the transition state of the gas-phase ligand exchange Ru(CH3)Cp(CO)2 + AlCl3 → RuCpCl(CO)2 + Al(CH3)Cl2, singlet path by ωB97X-D3(BJ) => Ru-C distance (breaking bond) 2.95 Å, Ru-C Mayer bond order (breaking bond) 0.14, Al-Cl distance (breaking bond) 2.19 Å, Al-Cl Mayer bond order (breaking bond) 0.85, Ru-Cl distance (forming bond) 3.12 Å, Ru-Cl Mayer bond order (forming bond) 0.19